First-principles data

WCu3 (Pmmn), on the lattice of WNi3 by EAM (force field) (remark: doubtful: it relaxed to a cell whose proportions differ from the given one's by over 8%) -> incompressibility 209 GPa
Ni3Ir2Co5 (P3m1) by PET-OMat-S (machine-learned potential) -> incompressibility 210 GPa
tetragonal Ba2Ag4InSn3 (P-4m2, tetragonal) by HSE06 -> incompressibility 49 GPa
hexagonal PtCo4In (P-6m2, hexagonal) by MACE-MPA-0 (machine-learned potential) -> incompressibility 181 GPa
rhombohedral Cu3VSSe3 (R3m, rhombohedral) by HSE06 -> incompressibility 35 GPa
tetragonal V2PdNi3 (P4/mmm, tetragonal) by PET-OMat-S (machine-learned potential) -> incompressibility 188 GPa
monoclinic ZrTiW2C3 (Cm, monoclinic) by PET-OMat-S (machine-learned potential) -> incompressibility 232 GPa
tetragonal ZnAl2Se2S2 (P-4, tetragonal) by PET-OMat-S (machine-learned potential) -> incompressibility 41 GPa
cubic Mn8V3CrIr4 (Pm-3m, cubic) by PET-OMat-S (machine-learned potential) -> incompressibility 167 GPa
orthorhombic Ga2B4AsSb5 (Pmm2, orthorhombic) by r²SCAN -> incompressibility 85 GPa
hexagonal HfCuSi (P63/mmc, hexagonal) by r²SCAN -> incompressibility 154 GPa
monoclinic Na2CoNiO4 (C2/m, monoclinic) by MACE-MPA-0 (machine-learned potential) -> incompressibility 107 GPa